First-principles data

hexagonal NaBeAs (P6_3/mmc, no. 194); r²SCAN+rVV10; ε(0): 10.8
orthorhombic Na2TeO4 (Imma, no. 74); r2SCAN; ε(0): 8.6
rhombohedral AgLuTe2 (R-3m, no. 166); r2SCAN; ε(0): 27.1
BaSiN2 (Cmce); r2SCAN; ε(0): 15.2
monoclinic Rb4Ba5W7O28 (P2, no. 3); r2SCAN; ε(0): 8.4
tetragonal CsAgMoO4 (I-4, no. 82); r2SCAN; ε(0): 7.1
orthorhombic AlVO4 (Cmcm, no. 63); r²SCAN+rVV10; ε(0): 9.0
monoclinic Tl2CO3 (C2/m, no. 12); HSE06; ε(0): 12.3